DFT results

We ran DSH on neutral v_Zr (next to 2 S and 4 Se) in monoclinic ordered Hf0.5Zr0.5S0.5Se1.5 [P2/m, #10] (24 atoms/cell) and found that its computed largest eigenvalue gap in the neighborhood of the Fermi level is 1.251 eV and its computed energy gap between occupied and unoccupied states is 1.251 eV. We ran PBEsol on neutral H_i in orthorhombic Rb2Mg3GeP4 [C222, #21] (30 atoms/cell) and found that its computed largest eigenvalue gap in the neighborhood of the Fermi level is 0.841 eV and its computed energy gap between occupied and unoccupied states is 0.000 eV. We ran PBE0-1/3 on neutral Cs_i in tetragonal Cs3CdCl5 [I4/mcm, #140] (36 atoms/cell) and found that its computed largest eigenvalue gap in the neighborhood of the Fermi level is 3.321 eV, its computed energy gap between occupied and unoccupied states is 2.572 eV, its total spin moment per cell is 1 Bohr magnetons and its largest atomic spin magnetic moment is 0.283 Bohr magnetons. We ran PBEsol on O_N (site 7 of 8) in monoclinic ordered In0.125Ga0.875N [Pm, #6] (on 1 of 16 sublattice sites) and found that its computed largest eigenvalue gap in the neighborhood of the Fermi level is 0.839 eV and its computed energy gap between occupied and unoccupied states is 0.000 eV.